{"compound": "SrPt4Ga6", "space_group": "P-6m2", "method": "r2SCAN", "average Bader charge of Sr [e]": 1.42, "average Bader charge of Pt [e]": -1.24, "average Bader charge of Ga [e]": 0.59}
{"compound": "AgMgBr3", "space_group": "P-31m", "method": "r2SCAN+rVV10", "average Bader charge of Ag [e]": 0.45, "average Bader charge of Mg [e]": 1.71, "average Bader charge of Br [e]": -0.72}
{"compound": "Gd3Ni19B10", "space_group": "C2/m", "method": "r2SCAN", "average Bader charge of Gd [e]": 1.59, "average Bader charge of Ni [e]": -0.08, "average Bader charge of B [e]": -0.33}
{"compound": "Ba2Mg4InGa3", "space_group": "P-4m2", "method": "r2SCAN", "average Bader charge of Ba [e]": 1.17, "average Bader charge of Mg [e]": 1.30, "average Bader charge of In [e]": -1.38, "average Bader charge of Ga [e]": -2.05}